1. TiSnSSe3 (Cm): r2SCAN+D3(BJ) enthalpy of formation -0.85 eV/atom
2. Li2RuO3 (Immm): BLYP (remark: doubtful: it includes the strain energy of another functional's geometry) enthalpy of formation -1.67 eV/atom
3. Cs2Lu2Bi2S (I4/mmm): BLYP (remark: doubtful: it includes the strain energy of another functional's geometry) enthalpy of formation -1.09 eV/atom
4. Ni2CdZnSe4 (I-42m): vdW-DF2 enthalpy of formation -0.38 eV/atom